Calculated properties

Calculations on Sr4Al5Sn [Amm2] (in the unit cell of Sr4Al5Ga) with rMS-RPBEl yield a density of states within about 0.2 eV of the Fermi level of 0.435 states/eV per atom.